Compound; Space group; Theory; Remark; Heat of formation [eV atom⁻¹]
Ta₂W₂SSe₇; Pm; PET-OMat-S (machine-learned potential); doubtful: it includes the strain energy of another functional's geometry; -0.68
In4AlGa3S2Se6; P3m1; PBE+D3(BJ); -; -0.54